## PtTe (space group Cmcm)
DFT (r2SCAN) results
elastic modulus c11: 236 GPa
elastic modulus c12: 53.9 GPa
elastic modulus c13: 73.1 GPa
elastic modulus c22: 107 GPa
elastic modulus c23: 86.7 GPa
elastic modulus c33: 118 GPa

## SrCaPtAl (space group R3m)
r2SCAN+rVV10 results
elastic modulus c11: 56.9 GPa
elastic modulus c12: 43.3 GPa
elastic modulus c13: 19.4 GPa
elastic modulus c33: 27.3 GPa
elastic modulus c44: 7.1 GPa
elastic modulus c14: 3.1 GPa

## CaCN2 (space group R-3m)
DFT (r2SCAN) results
elastic modulus c11: 105 GPa
elastic modulus c12: 38.2 GPa
elastic modulus c13: 56.1 GPa
elastic modulus c33: 217 GPa
elastic modulus c44: 5.7 GPa
elastic modulus c14: -3.4 GPa

## HoAl (space group Pbcm)
DFT (r2SCAN) results
elastic modulus c44: 46.7 GPa
elastic modulus c55: 36.5 GPa
elastic modulus c66: 57.3 GPa

## Rh4IrPt4 (space group I4/mmm)
DFT (r2SCAN) results
elastic modulus c11: 453 GPa
elastic modulus c12: 186 GPa
elastic modulus c13: 227 GPa
elastic modulus c33: 421 GPa
elastic modulus c44: 155 GPa
elastic modulus c66: 106 GPa

## Yb2Sn (space group P6_3/mmc)
DFT (r2SCAN) results
elastic modulus c11: 90.7 GPa
elastic modulus c12: 44.0 GPa
elastic modulus c13: 15.6 GPa
elastic modulus c33: 79.8 GPa
elastic modulus c44: 32.8 GPa

## Y2CuP2O (space group C2/m)
DFT (r2SCAN) results
elastic modulus c11: 227 GPa
elastic modulus c12: 78.0 GPa
elastic modulus c13: 43.0 GPa
elastic modulus c22: 205 GPa
elastic modulus c23: 75.9 GPa
elastic modulus c33: 140 GPa

## LuOs2 (space group P6_3/mmc)
DFT (r2SCAN) results
elastic modulus c11: 318 GPa
elastic modulus c12: 203 GPa
elastic modulus c13: 202 GPa
elastic modulus c33: 300 GPa
elastic modulus c44: 65.5 GPa

## La2Ir4Ge3As (space group P-4m2)
DFT (r2SCAN) results
elastic modulus c11: 249 GPa
elastic modulus c12: 115 GPa
elastic modulus c13: 122 GPa
elastic modulus c33: 249 GPa
elastic modulus c44: 71.7 GPa
elastic modulus c66: 59.3 GPa

## La4AgSe2S (space group P2/m)
r2SCAN+rVV10 results
elastic modulus c44: 43.9 GPa
elastic modulus c55: 40.0 GPa
elastic modulus c66: 32.5 GPa
elastic modulus c15: -15.9 GPa
elastic modulus c25: 19.2 GPa
elastic modulus c35: 0.6 GPa

## ScPtAg (space group Cmcm)
DFT (r2SCAN) results
elastic modulus c11: 165 GPa
elastic modulus c12: 113 GPa
elastic modulus c13: 132 GPa
elastic modulus c22: 168 GPa
elastic modulus c23: 61.8 GPa
elastic modulus c33: 188 GPa

## Pd2PtTe6 (space group C2/m)
r2SCAN+rVV10 results
remark: elastically unstable
elastic modulus c44: 13.8 GPa
elastic modulus c55: 28.0 GPa
elastic modulus c66: 10.2 GPa
elastic modulus c15: 10.0 GPa
elastic modulus c25: 13.1 GPa
elastic modulus c35: 9.9 GPa